{"formula": "the reaction CH2CHCHCH2O* → CH2CHCHCHO* + H* on Ru(0001)", "xc": "harmonic transition-state theory on RPBE//rev-vdW-DF2", "log10 of the forward rate constant in s⁻¹ (200 °C)": 9.4, "log10 of the forward rate constant in s⁻¹ (300 °C)": 10.0, "log10 of the forward rate constant in s⁻¹ (400 °C)": 10.5, "log10 of the backward rate constant in s⁻¹ (300 °C, per site at unit coverages)": 4.8}
{"formula": "the reaction NH2* + O* → NH* + OH* on W(110)", "xc": "harmonic transition-state theory on optB88-vdW//rev-vdW-DF2", "remark": "the same calculation in rev-vdW-DF2 missed its lab check on barriers", "log10 of the forward rate constant in s⁻¹ (200 °C, per site at unit coverages)": 1.9, "log10 of the forward rate constant in s⁻¹ (300 °C, per site at unit coverages)": 3.8, "log10 of the forward rate constant in s⁻¹ (400 °C, per site at unit coverages)": 5.2, "log10 of the backward rate constant in s⁻¹ (300 °C, per site at unit coverages)": 6.3}
{"formula": "NH* dissociation into H* and N* on Rh(111) with 7.9 preadsorbed NH per nm²", "case": "1.01 nm² of surface per periodic cell", "xc": "harmonic transition-state theory on rev-vdW-DF2", "remark": "this method missed its lab check on clean surfaces' barriers; the layer rearranges into a higher form than its reference, and a lower one may exist", "log10 of the forward rate constant in s⁻¹ (200 °C)": 2.8, "log10 of the forward rate constant in s⁻¹ (300 °C)": 4.7, "log10 of the forward rate constant in s⁻¹ (400 °C)": 6.0, "log10 of the backward rate constant in s⁻¹ (300 °C, per site at unit coverages)": 6.0}
{"formula": "cyclo[CCCH2CH2CCHCH2CH2]_ad + O_ad → cyclo[CCCH2CH2CCCH2CH2]_ad + OH_ad on the (211) surface of Ir", "xc": "harmonic transition-state theory on r²SCAN+rVV10//rev-vdW-DF2", "remark": "the same calculation in rev-vdW-DF2 missed its lab check on barriers; a much lower path may exist", "log10 of the forward rate constant in s⁻¹ (200 °C, per site at unit coverages)": -8.8, "log10 of the forward rate constant in s⁻¹ (300 °C, per site at unit coverages)": -5.0, "log10 of the forward rate constant in s⁻¹ (400 °C, per site at unit coverages)": -2.3, "log10 of the backward rate constant in s⁻¹ (300 °C, per site at unit coverages)": -3.5}
{"formula": "elementary step Mo(CO)6* → Mo(CO)5* + CO* over Mo(110) in the presence of 4.6 preadsorbed NH species per nm²", "case": "1.75 nm² of surface per periodic cell", "xc": "harmonic transition-state theory on RPBE//rev-vdW-DF2", "remark": "no saddle, as the path falls straight to the products; may be too fast, as any rise to the separated fragments isn't counted", "log10 of the forward rate constant in s⁻¹ (200 °C)": 13.0, "log10 of the forward rate constant in s⁻¹ (300 °C)": 13.1, "log10 of the forward rate constant in s⁻¹ (400 °C)": 13.1, "log10 of the reaction probability per collision from the gas (300 °C, if the layer doesn't block it)": 0.0}
{"formula": "reaction CH3C(CH3)N* + O* → CH3C(CH2)N* + OH* on the Ni(111) surface", "xc": "harmonic transition-state theory on r²SCAN+rVV10//rev-vdW-DF2", "remark": "the same calculation in rev-vdW-DF2 missed its lab check on barriers", "log10 of the forward rate constant in s⁻¹ (200 °C, per site at unit coverages)": 3.7, "log10 of the forward rate constant in s⁻¹ (300 °C, per site at unit coverages)": 5.3, "log10 of the forward rate constant in s⁻¹ (400 °C, per site at unit coverages)": 6.4, "log10 of the backward rate constant in s⁻¹ (300 °C, per site at unit coverages)": 7.1}
{"formula": "RhF* + H* → Rh* + HF* on RhAl(110) (mixed Al/Rh termination)", "xc": "harmonic transition-state theory on rev-vdW-DF2", "remark": "this method missed its lab check on barriers; the saddle is only one stage's, and another may be higher; DFT didn't follow the whole path", "log10 of the forward rate constant in s⁻¹ (200 °C, per site at unit coverages)": 6.4, "log10 of the forward rate constant in s⁻¹ (300 °C, per site at unit coverages)": 7.5, "log10 of the forward rate constant in s⁻¹ (400 °C, per site at unit coverages)": 8.3, "log10 of the backward rate constant in s⁻¹ (300 °C, per site at unit coverages)": 11.6}
{"formula": "fragmentation of adsorbed Ta(CH2)(CH3) into Ta(CH3) and CH2 adspecies on Al-terminated Al3Ta(110)", "xc": "harmonic transition-state theory on rev-vdW-DF2", "remark": "this method missed its lab check on barriers; the saddle has no imaginary mode on a rigid slab", "log10 of the forward rate constant in s⁻¹ (200 °C)": 1.4, "log10 of the forward rate constant in s⁻¹ (300 °C)": 3.5, "log10 of the forward rate constant in s⁻¹ (400 °C)": 4.9, "log10 of the backward rate constant in s⁻¹ (300 °C, per site at unit coverages)": 10.4}
{"formula": "reaction chain-C6* → 2 CCC* on Ni/Si-terminated NiSi(111)", "case": "chain-C6: a chain of bare carbon atoms", "xc": "harmonic transition-state theory on r²SCAN+rVV10//rev-vdW-DF2", "remark": "the same calculation in rev-vdW-DF2 missed its lab check on barriers; the surface itself rearranges; the barrier may be too low, as DFT didn't follow the whole path", "log10 of the forward rate constant in s⁻¹ (200 °C)": -3.8, "log10 of the forward rate constant in s⁻¹ (300 °C)": -0.7, "log10 of the forward rate constant in s⁻¹ (400 °C)": 1.4, "log10 of the backward rate constant in s⁻¹ (300 °C, per site at unit coverages)": -7.8}
{"formula": "breakdown of the cyclopentadienyl complex Al(N(CH3)2)2(Cp) into Al(N(CH3)2)(Cp) and N(CH3)2 (all adsorbed) on the aluminum/nickel-terminated (110) face of NiAl", "xc": "harmonic transition-state theory on r²SCAN+rVV10//rev-vdW-DF2", "remark": "the same calculation in rev-vdW-DF2 missed its lab check on barriers", "log10 of the forward rate constant in s⁻¹ (200 °C)": 6.0, "log10 of the forward rate constant in s⁻¹ (300 °C)": 7.4, "log10 of the forward rate constant in s⁻¹ (400 °C)": 8.3, "log10 of the backward rate constant in s⁻¹ (300 °C, per site at unit coverages)": 7.2, "log10 of the reaction probability per collision from the gas (300 °C)": 0.0}
{"formula": "conversion of Ta(NH2)F3* to Ta(HF)(NH)F2* on N-terminated ε-TaN(10-11)", "xc": "harmonic transition-state theory on RPBE//rev-vdW-DF2", "log10 of the forward rate constant in s⁻¹ (200 °C)": -3.9, "log10 of the forward rate constant in s⁻¹ (300 °C)": -0.7, "log10 of the forward rate constant in s⁻¹ (400 °C)": 1.6, "log10 of the backward rate constant in s⁻¹ (300 °C)": 9.1}
{"formula": "the reaction AlH(Me-amd)* → Al(Me-amd)* + H* on Co(0001)", "case": "Me-amd: N,N'-dimethylacetamidinate", "xc": "harmonic transition-state theory on RPBE//rev-vdW-DF2", "log10 of the forward rate constant in s⁻¹ (200 °C)": 0.1, "log10 of the forward rate constant in s⁻¹ (300 °C)": 2.1, "log10 of the forward rate constant in s⁻¹ (400 °C)": 3.5, "log10 of the backward rate constant in s⁻¹ (300 °C, per site at unit coverages)": 1.0}